CdHgSSe (#156) | DFT-r2SCAN | mean atomic volume 27.5 Å³/atom
GeSnS3Se (#156) | PBE+D3(BJ) | mean atomic volume 21.6 Å³/atom
Bi3N5 (Imm2) | PET-OMat-S (machine-learned potential) | mean atomic volume 15.5 Å³/atom
Hf3TiO8 (#115) | r²SCAN+SOC | mean atomic volume 10.8 Å³/atom
BaAl2HfO6 (#121) | SevenNet-l3i5 (machine-learned potential) | mean atomic volume 11.0 Å³/atom
TiMoC2 (#166), uniaxial strain ∥ [0001]: -1.2% | DFT-PBE | mean atomic volume 10.2 Å³/atom
HfZr3N4 (#12), uniaxial strain ∥ [010]: +1.6% | SevenNet-0 (machine-learned potential) | mean atomic volume 12.2 Å³/atom
Sc2Hg3Sb4 (#215), under an applied pressure of 1 GPa | PET-MAD-S 1.6 (machine-learned potential) | mean atomic volume 31.7 Å³/atom
Ba2ZrSnO6 (P4/mmm), -2.4% biaxial strain in the (001) plane | MACE-MPA-0 (machine-learned potential) | mean atomic volume 14.6 Å³/atom
SnSi5C4Ge2 (#156), (10-10) biaxial strain, ε = +1.5% | GFN1-xTB (tight binding) | mean atomic volume 15.3 Å³/atom
CaPbHf2O6 (P4/mmm) | DFT-PBE | mean atomic volume 14.2 Å³/atom
SrFeCO2 (#123), (100) biaxial strain, ε = -2.4% | SevenNet-l3i5 (machine-learned potential) | mean atomic volume 12.0 Å³/atom